LAK on r2SCAN geometries gives tantalum-doped GeO$_2$ in the rutile (P42/mnm) structure (Ta on 4.17% of Ge sites, 1.5×10²¹ Ta atoms per cm³) (periodically repeated neutral dopants, lattice constants fixed at the undoped r2SCAN values, no SOC) (remark: not checked against measurements) an average energy of the lowest minority-spin Ta d-like level in the conduction band referenced to the VBM of 5.21 eV, a bottom of the lowest-lying minority-spin tantalum d band in the conduction band above the valence-band edge of 4.90 eV, an upper edge of the lowest minority-spin Ta d band in the conduction band, above the VBM of 5.36 eV, an occupation of the lowest minority-spin Ta d level in the conduction band of 0.0 % and a Ta character of the lowest minority spin Ta d-derived conduction-band level of 53 %.